DFT results

We ran r2SCAN on YTiO<sub>3</sub>F [C2/m, monoclinic] and found that its bulk modulus is 93 GPa.